Calculated properties

formula  symmetry  system  theory  remark  formation energy [eV/atom]  experiment
YScInN3  C2/m  C2/m order with 71% unlike pairs  LDA  doubtful: it includes the strain energy of another functional's geometry  -1.42  -
Bi2Sn2Ni3  C2/m, monoclinic  -  PET-OMat-S (machine-learned potential)  -  -0.07  -
infinite-layer CuCaO2  -  -  r2SCAN  -  -1.99  -
Zn2SnMgO4  Cm, monoclinic  -  PBEsol  -  -1.60  -
Ni2PCl  P3m1, trigonal  -  MACE-MPA-0 (machine-learned potential)  doubtful: it relaxed to a cell whose proportions differ from the given one's by over 8%  -0.22  -
AgS  F-43m, cubic  -  PBE  -  0.15  -
MoSiC2  Ima2, orthorhombic  -  LDA  doubtful: it includes the strain energy of another functional's geometry  0.36  -
WSeTe  P-6m2  -  PBE  doubtful: it includes the strain energy of another functional's geometry  -0.21  -
Co5Li2Si4O14  P-1, triclinic  -  PBE+U  -  -2.36  -
SnGe  P2  -  PET-MAD-S 1.6 (machine-learned potential)  -  0.29  -
Hf4CN3  Pm-3m  -  PBE  -  -1.74  -
NiPtCoFe  Pmmm, orthorhombic  -  PBEsol  doubtful: it includes the strain energy of another functional's geometry  -0.12  -
RuHfN2  P-6m2, hexagonal  -  PW91  -  -0.23  -
Sn3Ge5  Cm  -  LAK  -  0.11  -
rock-salt lithium chloride  Fm-3m, cubic  -  PBE  -  -1.85  formation enthalpy -405 kJ/mol (298 K)
Zr2ScNaO6  Fm-3m, cubic  -  PBE  -  -2.69  -
TiCsSSe  Pmm2, orthorhombic  -  LDA  -  -1.07  -
PbCdSTe  R3m, rhombohedral  -  r2SCAN  -  -0.53  -
TiP-type zirconium monoarsenide  -  initialized in the P63/mmc phase  PBE  -  -1.16  -
VSnGe2  Pmm2, orthorhombic  -  MACE-MPA-0 (machine-learned potential)  -  0.42  -
Hg2Cd3S3Se2  R3m, rhombohedral  -  PBEsol+D3  -  -0.52  -
SnHfSe2Te2  -  2D sheet  PBE  -  -0.59  -
LiHfGe  I4/mmm, tetragonal  -  PET-MAD-S 1.6 (machine-learned potential)  -  -0.60  -
TiW3Si8  Immm, orthorhombic  -  PBEsol  -  -0.48  -
Ni3Pd3Rb4S8  C2, monoclinic  -  r2SCAN  -  -0.89  -
YOs4Sb12  Im-3  -  PBE  -  -0.10  -
CuInTe2  P-4m2  -  PBE+D3(BJ)  -  -0.06  CuInTe2 (I-42d): formation enthalpy -107.1 kJ/mol
V2Pt2S7Te  P3m1, trigonal  -  LDA  doubtful: it includes the strain energy of another functional's geometry  -0.49  -
SrSi6N8  Imm2, orthorhombic  -  PET-MAD-S 1.6 (machine-learned potential)  -  -1.32  -
Sn4CuAu3  P2/m, monoclinic  -  PBEsol  -  -0.18  -
Al4N3As  P3m1, trigonal  -  PBE+D3(BJ)  doubtful: the cell may not be fully relaxed  -0.65  -
Au2Te2S  -  sheet  r2SCAN  doubtful: it includes the strain energy of another functional's geometry  0.14  -